DFT results

According to vdW-DF-cx, a substitutional platinum impurity at the iridium site (PtIr) in IrRhCoAl3 (space group P4mm, tetragonal) (1 in 4) has a mean density of states in a window of roughly ±0.4 eV centred on EF of 0.370 states/eV per atom, a spin polarization ratio near the Fermi energy of 9.34 %, a M_tot per cell of 1.468 Bohr magnetons and a largest local magnetic moment (spin contribution) of 0.445 Bohr magnetons.
At the v2-sregTM level, Ir2In3(0001) (space group P-3m1, trigonal) (5.5 Å film) (remark: doubtful) shows a mean density of states in a window of roughly ±0.2 eV centred on EF of 0.733 states/eV per atom.
According to r²SCAN+D3(BJ)-ATM, a substitutional chlorine impurity at the sulfur site (ClS) (site 4 of 5) in W3MoS5Te3 (space group Pm, monoclinic) (1 in 10) (remark: doubtful) has a calculated widest band gap in the vicinity of the Fermi level of 0.478 eV.
At the DFT-PBEsol level, a neutral oxygen interstitial defect (O_{i}) in Sc5AlN6 (space group Pmmm, orthorhombic) (48-atom cell, from the pure elements) shows an energy of formation of -0.09 eV.
At the DFT-PBEsol level, PdAg2(001) (space group Pnma, orthorhombic) (9.1 Å film) shows a surface energy γ of 1.27 J/m².
At the SevenNet-0 (machine-learned potential) level, Ta6WC7 (space group C2/m, monoclinic) (remark: without LO-TO splitting) shows a highest optical phonon frequency at Γ of 566 cm^-1.
At the r²SCAN+SOC level, LaCuGa(10-10) (space group P-62m, hexagonal) (12.2 Å film) shows an electron work function of 2.72 eV.
At the DFT-PBEsol level, AuAl(0001) (space group P63/mcm, hexagonal) (4.8 Å film) (remark: doubtful) shows an electron work function of 4.70 eV.
According to DFT-PBEsol, Fe3Co2(110) (space group P4/mmm, tetragonal) (5.9 Å film) has a mean density of states in a window of roughly ±0.2 eV centred on EF of 0.788 states/eV per atom, a spin polarization ratio near the Fermi energy of -53.07 % and a largest local magnetic moment (spin contribution) of 2.865 Bohr magnetons.
According to DFT-r2SCAN, a substitutional gallium impurity at the germanium site (GaGe) in Mg3Sc3CuGe2 (space group P31m, trigonal) (1 in 6) has a substitutional energy of 0.54 eV.
According to DFT-r2SCAN, Hf2Nb3TiC6(100) (space group C2/m, monoclinic) (9.5 Å film) has a surface energy γ of 3.61 J/m².
According to MACE-MPA-0 (machine-learned potential), Zn substituting for Ge (next to 2 Ge and 8 Hf) in Hf4MoGe3 (space group C2/c) (1 in 12) has a substitutional energy of 0.98 eV.
At the PET-OMAD-S (machine-learned potential) level, GaAlBAs3 (space group Cm) (remark: without LO-TO splitting) shows a highest optical phonon frequency at Γ of 599 cm^-1.
At the DFT-PBEsol level, a substitutional cadmium impurity at the germanium site (CdGe) in pyrite-type GeN2 (space group Pa-3, cubic) (1 in 8) shows a calculated widest band gap in the vicinity of the Fermi level of 1.411 eV and a calculated highest occupied to lowest unoccupied eigenvalue gap of 0.000 eV.
According to HISS, a neutral magnesium self-interstitial (Mg_{i}) in Ba2Mg2Sb3 (space group P-1, triclinic) (28-atom cell) has a calculated widest band gap in the vicinity of the Fermi level of 0.768 eV and a calculated highest occupied to lowest unoccupied eigenvalue gap of 0.768 eV.
According to PET-MAD-S 1.6 (machine-learned potential), Cd2SiGeP3As (space group P1, triclinic) has a transverse acoustic velocity vT in polycrystalline form of 2.791 km s⁻¹ and a Debye temperature (elastic) of 328.1 K.